First-principles data

We ran DD-PBE0 on HSE06 geometries on molybdenum substituting for aluminum in w-aluminum nitride (charge 0, spin 1/2, about Cs symmetry, nucleus: Al with 4 N at 1.87 to 1.91 Å, 3.3 Å from the atom with the most spin, mean of 2 alike) (remark: the ground state is unsure; the sign means little, as η is near 1) and found that its ²⁷Al CQ is -3.13 MHz.
We ran PBEsol on HSE06 geometries on La on Al's site next to interstitial H in alpha-Al2O3 (space group R-3c) (charge 0, spin 1/2, about C1 symmetry, nucleus: Al with 6 O at 1.86 to 1.98 Å and 1 H at 1.90 Å, 1.9 Å from the atom with the most spin) (remark: this charge is never the stable one) and found that its ²⁷Al CQ is 2.11 MHz and its net spin within the atom's Voronoi cell is 0.007 electrons.